Computed values

Task: estimate the rev-vdW-DF2 result for Mn2CoZn [P4mm] (-0.75% biaxial strain in the (100) plane).
Answer: net magnetic moment μ 1.61 μB per atom

Q: What does PBEsol+SOC give for CaLa2CrO6 [R-3]?
A: The net magnetic moment μ is 0.20 μB per atom.

Task: estimate the DFT-HSE06 result for cubic LaNiSb [#216] (at the lattice parameters of LuNiSb).
Answer: net magnetic moment μ 0.00 μB per atom

Q: What does DFT (LDA) give for orthorhombic La₂Co₄Sb₃As [#38]?
A: The net magnetic moment μ is 0.31 μB per atom.

Q: What does DFT-HSE06 give for tetragonal TaFePtPd [#119]?
A: The net magnetic moment μ is 0.54 μB per atom.

Task: estimate the AM05 result for orthorhombic MnFe₃Al₆ [#38].
Answer: net magnetic moment μ 0.20 μB per atom

Task: estimate the r2SCAN+rVV10 result for rhombohedral YCrF₆ [#148] ((0001)-plane biaxial strain: -4.5%).
Answer: net magnetic moment μ 0.38 μB per atom

Q: What does r2SCAN+SOC give for LaCo2Ga [R-3m]?
A: The net magnetic moment μ is 0.80 μB per atom.

Task: estimate the SOGGA11 result for rhombohedral PtNi₃ [#166].
Answer: net magnetic moment μ 0.59 μB per atom
Measurements on Ni0.75Pt0.25 (alloy) find a saturation moment per atom of 0.44 μB.

Task: estimate the DFT-PBEsol result for rhombohedral TiGaO₃ [#148].
Answer: net magnetic moment μ 0.20 μB per atom

Q: What does r2SCAN+SOC give for orthorhombic YTiAg₄ [#65]?
A: The net magnetic moment μ is 0.20 μB per atom.

Task: estimate the DFT-r2SCAN result for orthorhombic Lu₂MnCo₂ [#71].
Answer: net magnetic moment μ 0.94 μB per atom